Computed values

r²SCAN + one-dimensional multiphonon theory with HSE06 coupling gives P$_\text{O}$ in α-aluminum oxide (net magnetization 0 μB (q = +3), 1 μB (q = +2), metastable geometry for q = +3) (remark: it has rearranged away from the named sites; one charge is never the lowest (negative U); other routes probably dominate; depends on where the coupling is taken; such values missed their lab check badly, and real capture can be far faster) an electron-capture cross section of the +3 charge state at 300 K, direct multiphonon process of 4.8e-21 cm².

HSE06 + one-dimensional multiphonon theory predicts that Nb on Ga's site in wurtzite GaN (P63mc) (net spin 1 μB at charge +1 and 2 μB at charge 0) (remark: other routes probably dominate; such values missed their lab check badly, and real capture can be far faster) has an electron-capture cross section of the +1 charge state at 300 K, direct multiphonon process of 2.4e-17 cm², an electron-capture cross section of the +1 charge state at 150 K, direct multiphonon process of 2.5e-17 cm², an electron-capture cross section of the +1 charge state at 450 K, direct multiphonon process of 2.5e-17 cm², a nonradiative electron capture coefficient at 300 K, direct multiphonon emission, for a center initially in charge state +1 of 6.2e-10 cm³/s and an activation energy of the electron capture cross-section near 300 K, charge state +1 of 0.00 eV.